At the rev-vdW-DF2//r²SCAN+rVV10 level, the reaction O(surface) + Br2(g) → 2 Br(surface) + 1/2 O2(g) on originally bare (1-102) face of alpha-Al2O3 with 4.1 oxygen atoms removed per square nanometer and 2 Br put in place of each (1.22 nm^2 surface supercell) (remark: not checked against measurements; a rebuilt layer, which a real surface needn't reach) shows an avg. reaction energy, zero to current coverage of 0.63 eV.

At the rev-vdW-DF2//r²SCAN+rVV10 level, the reaction HBr(g) → HBr(surface, split or whole) on initially bare anatase TiO2(001), after adsorbing 7.0 HBr per nm² (1.28 nm² cell) (remark: not checked against measurements; a rebuilt layer, which a real surface needn't reach; the starting surface has a lower form) shows an avg. reaction energy, zero to current coverage of -1.11 eV and a ΔE_r averaged over the coverage interval starting at 5.5 nm⁻² and ending at this coverage of -0.32 eV.

At the r²SCAN+rVV10 level, the reaction 1/2 O2(g) → O(surface) on Au(111) + 20.6 O/nm² (adsorbed on the bare surface) (0.87 nm^2 surface supercell) (remark: this method missed its lab check; a rebuilt layer, which a real surface needn't reach) shows an avg. reaction energy, zero to current coverage of -0.18 eV and a ΔE_r averaged over the coverage interval starting at 13.7 nm⁻² and ending at this coverage of -0.26 eV.

At the HSE06//r²SCAN+rVV10 level, the reaction O(surface) + 1/2 S2(g) → S(surface) + 1/2 O2(g) on initially bare tetragonal SrTiO3(001), TiO2-ended, after replacing 2.5 O per nm² by S (1.21 nm^2 surface supercell) (remark: not checked against measurements; a rebuilt layer, which a real surface needn't reach) shows an avg. reaction energy, zero to current coverage of 0.97 eV.

At the RPA@PBEsol//r²SCAN+rVV10 level, the reaction O(surface) + H2S(g) → S(surface) + H2O(g) on initially bare α-MoO3(010), after replacing 5.4 O per nm² by S (1.29 nm^2 surface supercell) (remark: not checked against measurements; the slab may be too thin) shows an avg. reaction energy, zero to current coverage of -0.22 eV.

At the rev-vdW-DF2//r²SCAN+rVV10 level, the reaction OH(surface) + 1/2 Cl2(g) → Cl(surface) + 1/2 O2(g) + 1/2 H2(g) on α-quartz SiO2(10-10) with 7.6 vicinal silanols per nm², after replacing 7.6 OH per nm² by Cl (1.31 nm^2 surface supercell) (remark: not checked against measurements) shows an avg. reaction energy, zero to current coverage of 1.97 eV.

According to HSE06//r²SCAN+rVV10, the reaction 1/2 F2(g) → F(surface) on clean (2×2) adatom-reconstructed Si(111) surface, with rest atoms, after uptake of 7.8 F atoms/nm² (1.53 nm^2 surface supercell) (remark: r2SCAN+rVV10 missed its lab check on metals; a rebuilt layer, which a real surface needn't reach) has an avg. reaction energy, zero to current coverage of -4.66 eV and a ΔE_r averaged over the coverage interval starting at 5.2 nm⁻² and ending at this coverage of -4.50 eV.

According to HSE06//r²SCAN+rVV10, the reaction 1/2 H2(g) → H(surface) on diamond(111), with one H on each top C atom, after adsorbing 13.7 H per nm² (0.88 nm^2 surface supercell) (remark: r2SCAN+rVV10 missed its lab check on metals; a rebuilt layer, which a real surface needn't reach) has an avg. reaction energy, zero to current coverage of 0.08 eV and a ΔE_r averaged over the coverage interval starting at 9.1 nm⁻² and ending at this coverage of -0.48 eV.

At the RPBE//r²SCAN+rVV10 level, the reaction N(surface) + 3 HF(g) → 3 F(surface) + NH3(g) on restructured amorphous Si3N4 surface with F and NH, F-substituted at 5.2 N per nm² (3 F per N) (1.16 nm^2 surface supercell) (remark: not checked against measurements; a rebuilt layer, which a real surface needn't reach; its edge-sharing tetrahedra may be unusually reactive; one patch of a glass that a learned potential made) shows an avg. reaction energy, zero to current coverage of -3.08 eV and a ΔE_r averaged over the coverage interval starting at 3.4 nm⁻² and ending at this coverage of -2.81 eV.

At the HSE06//r²SCAN+rVV10 level, the reaction H2O(g) → O(surface) + H2(g) on O/GaAs(110) with 17.7 O atoms nm⁻² adsorbed on the originally clean surface (1.35 nm^2 surface supercell) (remark: r2SCAN+rVV10 missed its lab check on metals; a rebuilt layer, which a real surface needn't reach) shows an avg. reaction energy, zero to current coverage of 0.36 eV.

At the HSE06//r²SCAN+rVV10 level, the reaction NH2(surface) + HCl(g) → Cl(surface) + NH3(g) on (0001) surface of GaN, three quarters of its topmost gallium atoms capped by NH2 and the remainder by NH3, after exchanging 5.7 NH2 per square nanometer for chlorine (1.05 nm^2 surface supercell) (remark: not checked against measurements; the polar slab has an unscreened field) shows an avg. reaction energy, zero to current coverage of -0.98 eV and a ΔE_r averaged over the coverage interval starting at 2.9 nm⁻² and ending at this coverage of -0.82 eV.

At the rev-vdW-DF2//r²SCAN+rVV10 level, the reaction H2O(g) → O(surface) + H2(g) on Nb(110) + 26.1 O/nm² (adsorbed on the bare surface) (0.92 nm^2 surface supercell) (remark: r2SCAN+rVV10 missed its lab check; a rebuilt layer, which a real surface needn't reach) shows an avg. reaction energy, zero to current coverage of -2.01 eV.